La3In2 intermetallic in Immm, #71, (010) in-plane biaxial strain of -1.2% by r²SCAN+SOC → mean density of states in a window of roughly ±0.2 eV centred on E_F 0.755 states/eV per atom, E(ε) − E(0) 2.006 meV per atom, average in-plane normal stress (+ tensile, − compressive) -0.865 GPa
BaLa2Cu intermetallic in P4mm, #99, keeping the BaLa2Ag lattice by HSE06 → mean density of states in a window of roughly ±0.2 eV centred on E_F 1.215 states/eV per atom, mean Fermi speed 2.456 10⁵ m/s
hafnium vanadium nitride Hf3VN4 in Pmmm, #47, keeping the Hf3TiN4 lattice by BLYP → mean density of states in a window of roughly ±0.2 eV centred on E_F 0.530 states/eV per atom, largest single-site spin moment (m_max) 0.000 μB
InB3Sb2As2 in Amm2, #38, (001) in-plane biaxial strain of -4.5% by PBEsol → mean density of states in a window of roughly ±0.2 eV centred on E_F 0.205 states/eV per atom, E(ε) − E(0) 36.38 meV per atom, average in-plane normal stress (+ tensile, − compressive) -6.975 GPa
hafnium molybdenum germanide HfMoGe4 in C2/m, #12 by HSE03 → mean density of states in a window of roughly ±0.2 eV centred on E_F 0.268 states/eV per atom
ZnTi4C2S in P-6m2, #187, keeping the V4ZnC2S lattice by PBEsol → mean density of states in a window of roughly ±0.2 eV centred on E_F 0.538 states/eV per atom
TaHfWMo intermetallic in F-43m, #216, keeping the TaNbWMo lattice by HSE06 → mean density of states in a window of roughly ±0.2 eV centred on E_F 0.934 states/eV per atom, mean Fermi speed 6.630 10⁵ m/s
Hf2GaSb3 in P-4m2, at 4.5 GPa by PBEsol → mean density of states in a window of roughly ±0.2 eV centred on E_F 0.347 states/eV per atom
Ti2NbAl3 intermetallic in Cmmm, #65 by LDA → mean density of states in a window of roughly ±0.2 eV centred on E_F 0.692 states/eV per atom
titanium indium nitride Ti2InN in R3m, #160 by MS-B86bl → mean density of states in a window of roughly ±0.2 eV centred on E_F 0.529 states/eV per atom, mean Fermi speed 2.979 10⁵ m/s
lanthanum yttrium oxide La3YO in Pm-3m, #221 by LDA (remark: doubtful) → mean density of states in a window of roughly ±0.2 eV centred on E_F 0.765 states/eV per atom
W5Ru3 intermetallic in Pm, #6, keeping the W5Mo3 lattice by SG4 → mean density of states in a window of roughly ±0.2 eV centred on E_F 0.898 states/eV per atom
Sc3Pt2Al in Immm, -3% biaxial strain in the (001) plane by r²SCAN+SOC → mean density of states in a window of roughly ±0.2 eV centred on E_F 0.539 states/eV per atom, E(ε) − E(0) 18.81 meV per atom, average in-plane normal stress (+ tensile, − compressive) -5.625 GPa
cesium copper lead fluoride Cs2CuPbF6 in Fm-3m, #225 by AM05+U+SOC → mean density of states in a window of roughly ±0.2 eV centred on E_F 0.338 states/eV per atom, largest single-site spin moment (m_max) 0.665 μB, maximum absolute local orbital moment 0.104 μB
Fe7Al2 in P-3m1 by HSE06 → mean density of states in a window of roughly ±0.2 eV centred on E_F 0.316 states/eV per atom, spin polarization near the Fermi level -20.46 %, largest single-site spin moment (m_max) 3.038 μB
NiAgCu3 intermetallic in R3m, #160 by LDA → mean density of states in a window of roughly ±0.2 eV centred on E_F 0.512 states/eV per atom, spin polarization near the Fermi level -8.06 %, largest single-site spin moment (m_max) 0.128 μB
WRu2Co in P4/mmm by MS2 → mean density of states in a window of roughly ±0.2 eV centred on E_F 0.742 states/eV per atom, mean Fermi speed 4.159 10⁵ m/s
scandium hafnium nitride ScHfN2 in R-3m, #166 by HSE06 → mean density of states in a window of roughly ±0.2 eV centred on E_F 0.190 states/eV per atom, mean Fermi speed 9.958 10⁵ m/s
ZrPd5 intermetallic in Cmmm, #65 by r2SCAN → mean density of states in a window of roughly ±0.2 eV centred on E_F 0.345 states/eV per atom
palladium silver sulfide Pd5AgS in P4/mmm, #123 by optB88-vdW (remark: doubtful) → mean density of states in a window of roughly ±0.2 eV centred on E_F 0.582 states/eV per atom
Ta3Cr intermetallic in Pm-3n, #223 by PBEsol → mean density of states in a window of roughly ±0.2 eV centred on E_F 0.957 states/eV per atom, spin polarization near the Fermi level -16.51 %, largest single-site spin moment (m_max) 1.331 μB
strontium silver tin silicide SrAg2SnSi in I4mm, #107 by SCAN+rVV10 → mean density of states in a window of roughly ±0.2 eV centred on E_F 0.302 states/eV per atom
MgRuGa intermetallic in Pmmm, #47 by LDA (VWN) → mean density of states in a window of roughly ±0.2 eV centred on E_F 0.576 states/eV per atom, mean Fermi speed 4.463 10⁵ m/s
scandium germanide ScGe in Cmcm, #63 by r2SCAN → mean density of states in a window of roughly ±0.2 eV centred on E_F 0.470 states/eV per atom, mean Fermi speed 4.764 10⁵ m/s